First-principles data

- Y4N2STe2 [C2/m], +1.6% uniaxial strain along [001], other dimensions held: HSE06 hybrid DFT mean distance to the nearest neighbour 2.438 Å, shortest distance from Y to its first shell of neighbours 2.138 Å, longest distance from Y to its first shell of neighbours 2.340 Å